Calculated properties

[B2GP-PLYP-D3(BJ)//ωB97X-D3(BJ)] ScCl2 + NCO dissociation channel of the isolated ScCl2(NCO) molecule (remark: not checked against measurements): BDE(0 K) = 5.51 eV
[r²SCAN-D4//ωB97X-D3(BJ)] gas-phase dissociation ZnEtI → ZnEt + I (remark: not checked against measurements): BDE(0 K) = 3.41 eV
[B2GP-PLYP-D3(BJ)//ωB97X-D3(BJ)] gas-phase dissociation Si(NMe2)3(NEtMe) → Si(NMe2)3 + NEtMe (remark: not checked against measurements): BDE(0 K) = 4.20 eV
[B2GP-PLYP-D3(BJ)//ωB97X-D3(BJ)] gas-phase dissociation PCl2(OEt) → PCl(OEt) + Cl (remark: not checked against measurements): BDE(0 K) = 3.50 eV
[CCSD(T)//ωB97X-D3(BJ)] the gas-phase dissociation GaHEt → GaEt + H (remark: not checked against measurements): BDE(0 K) = 1.62 eV
[CCSD(T)//ωB97X-D3(BJ)] the gas-phase dissociation CoCl2(PH3) → CoCl2 + PH3 (remark: not checked against measurements): BDE(0 K) = 0.67 eV
[B2GP-PLYP-D3(BJ)//ωB97X-D3(BJ)] the gas-phase dissociation SbCl2 → SbCl + Cl (remark: not checked against measurements): BDE(0 K) = 3.17 eV
[ωB97M-V//ωB97X-D3(BJ)] BrF2 + F channel of gas-phase BrF3 dissociation (remark: not checked against measurements): BDE(0 K) = 2.33 eV
[ωB97M-V//ωB97X-D3(BJ)] gas-phase dissociation GeEtCl3 → GeEtCl2 + Cl (remark: not checked against measurements): BDE(0 K) = 4.01 eV
[PBE0-D3(BJ)//ωB97X-D3(BJ)] gas-phase dissociation CuEt → Cu + C2H5 (remark: not checked against measurements): BDE(0 K) = 2.05 eV
[r²SCAN-D4//ωB97X-D3(BJ)] the gas-phase dissociation HfBr(NMe2) → HfBr + NMe2 (remark: not checked against measurements; the spin-orbit correction may lower a closed shell slightly too much): BDE(0 K) = 4.10 eV
[CCSD(T)//ωB97X-D3(BJ)] the gas-phase dissociation AsO2I → AsOI + O (remark: not checked against measurements): BDE(0 K) = 3.08 eV
[CCSD(T)//ωB97X-D3(BJ)] the gas-phase dissociation TiF2(OH) → TiF(OH) + F (remark: not checked against measurements): BDE(0 K) = 6.49 eV
[ωB97M-V//ωB97X-D3(BJ)] Ga(AsH3) + H channel of gas-phase GaH(AsH3) dissociation (remark: not checked against measurements): BDE(0 K) = 2.86 eV
[ωB97M-V//ωB97X-D3(BJ)] gas-phase dissociation Si(OH)(OtBu)3 → Si(OH)(OtBu)2 + OtBu (remark: not checked against measurements): BDE(0 K) = 5.53 eV
[PBE0-D3(BJ)//ωB97X-D3(BJ)] gas-phase dissociation SnMe2F → SnMeF + CH3 (remark: not checked against measurements): BDE(0 K) = 1.35 eV